DFT results

We ran r2SCAN meta-GGA on BeOs₂V₄Ge in Pm and found that its net magnetic moment μ is 0.00 μB per atom.
We ran r2SCAN meta-GGA on Pd₂MgGd in Fm3̄m and found that its net magnetic moment μ is 0.00 μB per atom.
We ran r2SCAN+D4 on AuI₂Br in P1̄ and found that its net magnetic moment μ is 0.00 μB per atom.
We ran r2SCAN+U+rVV10 on Co2OI2 in I4/mmm and found that its net magnetic moment μ is 0.00 μB per atom.